DFT results

| Compound | Space group | Case | Theory | Remark | Result |
|---|---|---|---|---|---|
| Sc-doped rutile TiO$_2$ with 2 Sc replacing Ti and 1 O vacancy per 8 formula units | - | (101) epilayer commensurately strained on MoO$_2$, most stable atomic arrangement identified, sp. gr. P1 | r2SCAN+rVV10 | not checked against measurements | effective coordination number of Sc 5.9; largest displacement of Sc from its ideal site 0.13 Å; largest displacement of O from its ideal site 0.19 Å |
| ZnO (space group P63mc) doped with 1.2×10²¹ cm⁻³ Ta (2.78% of the Zn sublattice) | - | neutral impurities periodically arranged on sites of 3m symmetry, undoped crystal's r2SCAN cell dimensions, no spin-orbit interaction | TASK on r2SCAN geometries | not checked against measurements; its carriers are neither clearly free nor bound | calculated mean energy of the impurity band in the gap (above the valence band edge) 1.50 eV; calculated bottom of the impurity band in the gap (above the valence band edge) 1.12 eV; calculated top of the impurity band in the gap (above the valence band edge) 1.60 eV; filling of the impurity band in the gap 100 %; share on Ta of the impurity band in the gap 3 %; share on Ta's neighbors of the impurity band in the gap 2 % |
| oxygen vacancy complexed with hydrogen in the vicinity of the interface of amorphous Al$_2$O$_3$ with bixbyite-type In$_2$O$_3$(001) | - | 1.2 Å from interface 1 on the amorphous Al$_2$O$_3$ side | HISS | one site in one model; a lower structure may be missing; the passivant doesn't stay bonded at the defect; includes a wider rearrangement of the stack; its depth differs with its charge; not checked against measurements | binding energy (positive if bound) relative to a free H atom (Fermi level at the VBM of bixbyite In2O3) 6.30 eV; binding energy (positive if bound) relative to a free H atom (Fermi level at mid-gap of bixbyite In2O3) 4.53 eV; binding energy (positive if bound) relative to a free H atom (Fermi level at the CBM of bixbyite In2O3) 2.75 eV |
| solid-state Fe(C$_5$H$_5$)$_2$ | - | crystal of discrete molecules packed in P21/c, 2 f.u. in the primitive cell | rev-vdW-DF2 | this method missed its lab check on differences between like compounds | change in zero-point energy on sublimation -3.0 kJ/mol |
| B2 MgAg | - | - | RPBE + Boltzmann transport with electron-phonon scattering | the same calculation in r2SCAN missed its lab check on Hall coefficients for a constant mean free path | ordinary weak-field Hall coefficient at 295 K (negative if electron-like) 0.189 ×10⁻¹⁰ m³/C; phonon-limited Hall mobility at 295 K 4.8 cm²/(V s) |
| Hf$_{0.5}$Zr$_{0.5}$O$_2$:Al (6.25 cat%) in the monoclinic P21/c phase with compensating V_O on 1.56% of sites | - | lattice-matched to the polar phase's (001) plane under -2% biaxial strain, own minimum-energy orientation, cation disorder from a single Hf$_{15}$Zr$_{15}$Al$_2$O$_{63}$ SQS | r2SCAN+rVV10 | - | density 7.935 g/cm³; effective polar phonon frequency 355 cm-1 |
| HfRhGe | P$\bar{6}$2m | r2SCAN-optimized geometry | PBEsol + Boltzmann transport with a constant mean free path | the same calculation in r2SCAN missed its lab check | apparent carrier density from the size of the mean Hall coefficient at 295 K 2.69 ×10²² cm⁻³; Hall mobility at 295 K per nm of mean free path 1.29 cm²/(V s) |
| clean NiSi(010) slab (Miller indices referred to the Pnma cell with b shortest) | - | Cl atom (bonded to Mo) of intact adsorbed MoCl5, surface concentration Γ = 0.89 nm⁻² | RPBE ΔSCF on r2SCAN+rVV10 geometries | its lab check passed, but had no case like this; the thin slab distorts; the surface is metastable, as it has a lower form; partly dissociated, with a bond stretched by over 18%; at best metastable, as a reacted form is lower; a charge-transfer final state, so the main line may lie higher | core-level Cl 2p3/2 binding energy (from the Fermi level, calibrated to one measured line) 197.64 eV |
| zincblende ZnO with 4.17% Cd cation substitution | - | no applied stress, one SQS realization with cell contents Zn$_{46}$Cd$_2$O$_{48}$ | r2SCAN | not checked against measurements | lattice constant a 4.573 Å |
| Si | - | O in an interstitial position paired with substitutional Se (O$_\text{i}$–Se$_\text{Si}$), charge state +1, Cs symmetry | RPBE at r2SCAN's lattice | - | mean distance from O to 2 Si neighbours (for the defect's O, 64-site cell, one k-point) 1.634 Å |
| RuAl | Pm$\bar{3}$m | Mn substituting for Al at the unstable stacking fault for [001] slip on the (110) plane | r2SCAN | not checked against measurements; the reference site may not be converged; this method probably overstates the magnetism; the straight path's top, though a path that relaxes sideways is lower | segregation energy (on the site nearest the fault plane, negative if bound) 0.733 eV; segregation energy (on the lowest site near the fault, negative if bound) 0.008 eV |
| amorphous Al2O3 | - | one Ne atom, at one cell's bottleneck, in a ring of 4 Al and 4 O atoms, centred 1.62 Å from the nearest atom of the undisturbed glass, closest contact Ne to O 2.19 Å | transition-state theory on r2SCAN+rVV10 | not checked against measurements; a learned potential made the glass; bonds of the glass change; uncertain by an order of magnitude or more; a real film may be far more permeable | log10 of the permeability in mol/(m s Pa) (that cell's, dilute gas, 25 °C) -62.2; log10 of the permeability in mol/(m s Pa) (that cell's, dilute gas, 200 °C) -44.4; log10 of the permeability in mol/(m s Pa) (that cell's, dilute gas, 400 °C) -35.3 |